Q: What does DFT-LDA give for wurtzite ZnO with Sc on 8.33% of the cation sites and compensating vacancies on 4.17% of the cation sites (stress-free, one quasi-random Zn42Sc4O48 cell) (remark: not checked against measurements)?
A: The clamped static relative permittivity perpendicular to the c axis is 8.90 and the static dielectric constant along c at fixed strain is 13.40.

Q: What does HSE give for wurtzite Zn0.67Mg0.33O with Si on 2.08% of the cation sites and compensating vacancies on 2.08% of the cation sites (stress-free, one quasi-random Zn30Mg16SiO48 cell) (remark: not checked against measurements)?
A: The clamped static relative permittivity perpendicular to the c axis is 7.41 and the static dielectric constant along c at fixed strain is 8.41.

Task: estimate the r²SCAN+rVV10 result for wurtzite-type GaN with calcium substituted on 16.7% and zirconium on 16.7% of the cation sites ((0001) film, biaxial strain ε = +2%, one quasi-random cation arrangement in a Ga$_{32}$Ca$_8$Zr$_8$N$_{48}$ cell) (remark: not checked against measurements).
Answer: clamped static relative permittivity perpendicular to the c axis 12.14 and static dielectric constant along c at fixed strain 15.40

Task: estimate the r²SCAN+rVV10 result for wurtzite-type GaN with magnesium substituted on 16.7% and titanium on 16.7% of the cation sites ((0001) film, biaxial strain ε = +2%, one quasi-random cation arrangement in a Ga$_{32}$Mg$_8$Ti$_8$N$_{48}$ cell) (remark: not checked against measurements).
Answer: clamped static relative permittivity perpendicular to the c axis 11.35 and static dielectric constant along c at fixed strain 13.26

Q: What does HSE give for wurtzite-structure ZnO with 25% of its cation sites occupied by Mn (zero pressure, one Zn$_{36}$Mn$_{12}$O$_{48}$ SQS) (remark: not checked against measurements; an electronic state is unsure)?
A: The clamped static relative permittivity perpendicular to the c axis is 8.33 and the static dielectric constant along c at fixed strain is 9.30.

Task: estimate the HSE result for wurtzite-structure GaN with 16.7% of its cation sites occupied by Cr (zero pressure, one Ga$_{40}$Cr$_8$N$_{48}$ SQS) (remark: not checked against measurements; the cell is held, and may deform if free).
Answer: clamped static relative permittivity perpendicular to the c axis 11.03 and static dielectric constant along c at fixed strain 11.52

Q: What does r²SCAN+rVV10 give for wurtzite-type AlN with strontium substituted on 12.5% and hafnium on 12.5% of the cation sites (zero pressure, one Al$_{36}$Sr$_6$Hf$_6$N$_{48}$ SQS)?
A: The clamped static relative permittivity perpendicular to the c axis is 9.88 and the static dielectric constant along c at fixed strain is 11.63.

Task: estimate the DFT-LDA result for hexagonal wurtzite AlN with 2.08% anion-site As doping (no applied stress or strain, modeled with an Al$_{48}$N$_{47}$As cell).
Answer: clamped static relative permittivity perpendicular to the c axis 8.30 and static dielectric constant along c at fixed strain 9.98

Task: estimate the r²SCAN result for wurtzite-type GaN with beryllium substituted on 12.5% and germanium on 12.5% of the cation sites (zero pressure, one Ga$_{36}$Be$_6$Ge$_6$N$_{48}$ SQS) (remark: not checked against measurements).
Answer: clamped static relative permittivity perpendicular to the c axis 9.95 and static dielectric constant along c at fixed strain 11.15